Computed values

We ran r²SCAN on B8 BaO (+2% biaxial strain in the (10-10) plane, other dimensions held) and found that its mean distance to the nearest neighbour is 2.756 Å, its shortest distance from O to its first shell of neighbours is 2.756 Å and its longest distance from O to its first shell of neighbours is 2.789 Å.

When GaInAsBi (space group P3m1) (on the lattice of GaInAsSb) is calculated with r²SCAN, the mean distance to the nearest neighbour is 2.597 Å and the mean distance from the Bi site to its 4 nearest neighbours is 2.730 Å.

We ran r²SCAN on Cs2NaCdF6 (space group Fm-3m) (+3.6% biaxial strain in the (001) plane, other dimensions held) and found that its mean distance to the nearest neighbour is 2.388 Å, its shortest distance from Cs to its first shell of neighbours is 3.213 Å and its longest distance from Cs to its first shell of neighbours is 3.267 Å.

We ran r²SCAN on TiMoGeC3 (space group P3m1) (on the lattice of TiMoSiC3) and found that its mean distance to the nearest neighbour is 1.975 Å and its mean distance from the Ge site to its 4 nearest neighbours is 1.984 Å.

When In5As4Sb (space group I-4m2) (+2.4% uniaxial strain along [001], other dimensions held) is calculated with r²SCAN, the mean distance to the nearest neighbour is 2.694 Å, the shortest distance from Sb to its first shell of neighbours is 2.813 Å and the longest distance from Sb to its first shell of neighbours is 2.813 Å.

When Zn3S2Se (space group R3m) (+4.5% biaxial strain in the (0001) plane, other dimensions held) is calculated with r²SCAN, the mean distance to the nearest neighbour is 2.400 Å, the shortest distance from Se to its first shell of neighbours is 2.487 Å and the longest distance from Se to its first shell of neighbours is 2.501 Å.

When beta-W (+2.4% biaxial strain in the (110) plane, other dimensions held) is calculated with r²SCAN, the mean distance to the nearest neighbour is 2.632 Å, the shortest distance from W to its first shell of neighbours is 2.557 Å and the longest distance from W to its first shell of neighbours is 3.172 Å.

When Ga3NP2 (space group I-4m2) (-3% uniaxial strain along [001], other dimensions held) is calculated with r²SCAN, the mean distance to the nearest neighbour is 2.171 Å, the shortest distance from N to its first shell of neighbours is 2.055 Å and the longest distance from N to its first shell of neighbours is 2.055 Å.

When Sc2TiN (space group Immm) (on the lattice of Sc2ZrN) is calculated with PBEsol, the mean distance to the nearest neighbour is 2.197 Å and the mean distance from the Ti site to its 2 nearest neighbours is 2.225 Å.

When ordered Sc0.4Ga0.6N (space group Imm2) (on the lattice of Sc2Al3N5) is calculated with r²SCAN, the mean distance to the nearest neighbour is 1.949 Å and the mean distance from the Ga site to its 4 nearest neighbours is 1.931 Å.

When Be2MgHgSe4 (space group I-4) (on the lattice of Be2CdHgSe4) is calculated with r²SCAN, the mean distance to the nearest neighbour is 2.358 Å and the mean distance from the Mg site to its 4 nearest neighbours is 2.590 Å.

When NaRa2O6Br (space group Fm-3m) (-1.5% biaxial strain in the (001) plane, other dimensions held) is calculated with HSE06, the mean distance to the nearest neighbour is 2.062 Å, the shortest distance from O to its first shell of neighbours is 1.775 Å and the longest distance from O to its first shell of neighbours is 1.781 Å.

We ran r²SCAN+D3(BJ) on ZrTe2 (space group R-3m) (+2.4% uniaxial strain along [11-20], other dimensions held) and found that its mean distance to the nearest neighbour is 2.904 Å, its shortest distance from Te to its first shell of neighbours is 2.904 Å and its longest distance from Te to its first shell of neighbours is 2.919 Å.

We ran r²SCAN on YTlSe2 (space group P63/mmc) (+2% biaxial strain in the (0001) plane, other dimensions held) and found that its mean distance to the nearest neighbour is 3.024 Å, its shortest distance from Y to its first shell of neighbours is 2.906 Å and its longest distance from Y to its first shell of neighbours is 2.906 Å.

We ran r²SCAN on PbCdSe2 (space group R-3m) (+2% uniaxial strain along [0001], other dimensions held) and found that its mean distance to the nearest neighbour is 2.939 Å, its shortest distance from Pb to its first shell of neighbours is 3.091 Å and its longest distance from Pb to its first shell of neighbours is 3.091 Å.

When MoNbRuCu (space group P2/m) (on the lattice of TaNbRuCu) is calculated with r²SCAN, the mean distance to the nearest neighbour is 2.748 Å and the mean distance from the Mo site to its 12 nearest neighbours is 2.796 Å.

We ran r²SCAN on B3N2P (space group Imm2) (-1.5% biaxial strain in the (100) plane, other dimensions held) and found that its mean distance to the nearest neighbour is 1.623 Å, its shortest distance from B to its first shell of neighbours is 1.574 Å and its longest distance from B to its first shell of neighbours is 1.657 Å.

When Mg2EuAs2 (space group P-3m1) (-1.5% biaxial strain in the (0001) plane, other dimensions held) is calculated with PBEsol, the mean distance to the nearest neighbour is 2.703 Å, the shortest distance from As to its first shell of neighbours is 2.617 Å and the longest distance from As to its first shell of neighbours is 2.720 Å.

We ran r²SCAN on D022 VAl3 (space group I4/mmm) (+6.75% shear strain between [100] and [001]) and found that its mean distance to the nearest neighbour is 2.636 Å, its shortest distance from V to its first shell of neighbours is 2.648 Å and its longest distance from V to its first shell of neighbours is 2.889 Å.

We ran r²SCAN+D3(BJ) on BeS (space group P-3m1) (on the lattice of BeSe) and found that its mean distance to the nearest neighbour is 2.167 Å and its mean distance from the S site to its 4 nearest neighbours is 2.169 Å.

We ran r²SCAN on SrZrPd2 (space group P4/mmm) (-1.5% biaxial strain in the (001) plane, other dimensions held) and found that its mean distance to the nearest neighbour is 2.928 Å, its shortest distance from Zr to its first shell of neighbours is 2.802 Å and its longest distance from Zr to its first shell of neighbours is 2.802 Å.

When zincblende Si0.5Ge0.5 (space group F-43m) (+1.5% biaxial strain in the (111) plane, other dimensions held) is calculated with r²SCAN, the mean distance to the nearest neighbour is 2.411 Å, the shortest distance from Ge to its first shell of neighbours is 2.411 Å and the longest distance from Ge to its first shell of neighbours is 2.429 Å.

We ran r²SCAN on BaBi2O6 (space group P-31m) (on the lattice of SrBi2O6) and found that its mean distance to the nearest neighbour is 2.152 Å and its mean distance from the Ba site to its 6 nearest neighbours is 2.621 Å.

When Cs3OI (space group Pm-3m) (on the lattice of Rb3OI) is calculated with r²SCAN, the mean distance to the nearest neighbour is 3.019 Å and the mean distance from the Cs site to its 2 nearest neighbours is 2.788 Å.

When ZrTiSe2Te2 (space group P3m1) (+1% uniaxial strain along [11-20], other dimensions held) is calculated with r²SCAN+D3(BJ), the mean distance to the nearest neighbour is 2.688 Å, the shortest distance from Te to its first shell of neighbours is 2.806 Å and the longest distance from Te to its first shell of neighbours is 2.899 Å.

When RbAgAsCl6 (space group C2) (on the lattice of KAgAsCl6) is calculated with r²SCAN, the mean distance to the nearest neighbour is 2.482 Å.

We ran HSE06+D3 on BiSeBr (space group P21/m) (on the lattice of BiTeBr) and found that its mean distance to the nearest neighbour is 2.867 Å and its mean distance from the Se site to its 3 nearest neighbours is 2.836 Å.

We ran rVV10 on YAuSTe (space group R-3m) (on the lattice of LaAuSTe) and found that its mean distance to the nearest neighbour is 2.773 Å and its mean distance from the Y site to its 4 nearest neighbours is 2.835 Å.

When CdZnPb2As4 (space group I-4) (on the lattice of CdZnPb2Sb4) is calculated with r²SCAN, the mean distance to the nearest neighbour is 2.755 Å and the mean distance from the As site to its 4 nearest neighbours is 2.830 Å.

When stannite Cu2HgSnSe4 (space group I-42m) (+1.5% uniaxial strain along [110], other dimensions held) is calculated with r²SCAN, the mean distance to the nearest neighbour is 2.485 Å, the shortest distance from Hg to its first shell of neighbours is 2.698 Å and the longest distance from Hg to its first shell of neighbours is 2.701 Å.

When Ra2CdSeO6 (space group Fm-3m) (on the lattice of Ra2ZnSeO6) is calculated with r²SCAN, the mean distance to the nearest neighbour is 2.071 Å and the mean distance from the Cd site to its 6 nearest neighbours is 2.252 Å.

We ran PBEsol on SnSiC (space group P-3m1) (on the lattice of GeSiC) and found that its mean distance to the nearest neighbour is 1.920 Å and its mean distance from the Sn site to its 3 nearest neighbours is 2.111 Å.